- O vacancy decorated with 2 H atoms near the amorphous Al$_2$O$_3$/amorphous InGaZnO$_4$ interface, 6.4 Å into the a-InGaZnO$_4$ from interface 1: r2SCAN (remark: one site in one model; shallow levels aren't counted; the passivant doesn't stay bonded at the defect; its depth differs with its charge) stable defect charge from VBM to CBM of amorphous InGaZnO$_4$ 4 e
- an O vacancy with added F near the interface of amorphous SiO2 on amorphous InGaZnO4 (model 2), 0.4 Å into the amorphous SiO2 from interface 1: r2SCAN (remark: one site in one model; shallow levels aren't counted; includes a wider rearrangement of the stack) stable defect charge from VBM to CBM of amorphous InGaZnO$_4$ 1 e
- H interstitial near the amorphous HfO$_2$/amorphous InGaZnO$_4$ interface, 3.7 Å inside a-HfO$_2$ from interface 2, coordinated by 1 O (q = +1) or 2 Hf (q = -1): TASK (remark: one site in one model; shallow levels aren't counted) stable defect charge from VBM to CBM of amorphous InGaZnO$_4$ 1 e